{"compound": "ordered In0.4Ga0.6N", "space_group": "R3m", "system": "uniaxial strain ε = +0.5% along [11-20]", "method": "PET-MAD-S 1.6 (machine-learned potential)", "strain energy [meV/atom]": 0.197, "uniaxial stress (tension positive) [GPa]": 1.006}
{"compound": "MgY2Ni4Si3", "space_group": "P-4m2", "system": "under biaxial strain of +1.5% in the (110) plane, other dimensions fixed", "method": "SevenNet-l3i5 (machine-learned potential)", "strain energy [meV/atom]": 5.710, "mean in-plane stress σ_∥ (positive = tensile) [GPa]": 3.790}
{"compound": "wolframite InNbO4", "system": "uniaxial strain ε = +0.5% along [010]", "method": "PET-OMat-S (machine-learned potential)", "strain energy [meV/atom]": 0.148, "uniaxial stress (tension positive) [GPa]": 0.727}
{"compound": "Y2NiAl4Ge2", "space_group": "I4/mmm", "system": "under biaxial strain of -3.6% in the (110) plane, other dimensions fixed", "method": "r²SCAN", "strain energy [meV/atom]": 41.88, "mean in-plane stress σ_∥ (positive = tensile) [GPa]": -11.07}
{"compound": "CaIrO3", "space_group": "P6_322", "system": "(0001)-plane biaxial strain: +1.5%", "method": "OFR2", "remark": "doubtful", "strain energy [meV/atom]": 3.541}
{"compound": "Ca2PtAu", "space_group": "Amm2", "system": "uniaxial strain ε = +2.4% along [100]", "method": "vdW-DF2", "remark": "doubtful", "strain energy [meV/atom]": 1.838}
{"compound": "WAl8", "space_group": "I4/mmm", "system": "(001)-plane biaxial strain: +2%", "method": "PET-OMat-S (machine-learned potential)", "strain energy [meV/atom]": 5.743, "mean in-plane stress σ_∥ (positive = tensile) [GPa]": 2.741}
{"compound": "IrNi4CuAl4", "space_group": "Cm", "system": "(100)-plane biaxial strain: +1.5%", "method": "PET-OMat-S (machine-learned potential)", "strain energy [meV/atom]": 4.268, "mean in-plane stress σ_∥ (positive = tensile) [GPa]": 3.557}